Computed values

[LDA+U] Mn3TeO6 in R-3, -2.25% biaxial strain in the (11-20) plane (remark: not the ground state): magnetization M = 1.5 Bohr magnetons per atom
[DFT (r2SCAN)] Ni3As4O6F6 in I-43m: magnetization M = 0.1 Bohr magnetons per atom
[DFT (LDA)] CaMnPb in P4/nmm, constrained to the CaMnSn lattice: magnetization M = 1.3 Bohr magnetons per atom
[DFT-PBE] RuCo3GeSi3 in R3, uniaxial ε_[11-20] = +1.6%, ε_⊥ = 0: magnetization M = 0.1 Bohr magnetons per atom
[DFT-PBEsol] CrMn3Zn4 in P4/mmm (remark: not the ground state): magnetization M = 1.4 Bohr magnetons per atom
[DFT-PBE] vanadium monoxide (VO) in I4/mmm: magnetization M = 0.0 Bohr magnetons per atom
[BLYP] PbVO2S in P4/mmm, at 9 GPa: magnetization M = 0.2 Bohr magnetons per atom
[PBE+U] Rb3GdO3 in I-43m: magnetization M = 1.0 Bohr magnetons per atom
[r2SCAN+D3(BJ)] Sr2OsGaO6 in Fm-3m (remark: not the ground state): magnetization M = 0.3 Bohr magnetons per atom
[DFT-PBE] SrMnNO2 in P4/mmm: magnetization M = 0.4 Bohr magnetons per atom
[DFT-PBEsol] manganese bismuth (MnBi) in P63/mmc: magnetization M = 1.7 Bohr magnetons per atom; vs experiment: saturation moment per atom 1.98 μB (NiAs type, annealed above 200 C)
[MS2] CoPtCu2 in Pmmm: magnetization M = 0.6 Bohr magnetons per atom